First-principles data

formula  space group  case  functional  nearest-neighbor distance averaged over all atoms [Å]  average nearest-neighbor distance at the 4-coordinate As site [Å]
GaB3N2As2  Amm2  on the lattice of GaB3N2P2  DFT-PBEsol  1.768  2.036